DFT results

- monoclinic HfO2 (space group P21/c), Pd on Hf's site, net spin 2 μB at charge +2 and 1 μB at charge +1: hybrid DFT (HSE06) (remark: the host also self-traps holes; such barriers missed their lab check, and real ones can be far lower) classical thermal barrier for hole capture from the 1D configuration-coordinate model, starting charge state +1 0.13 eV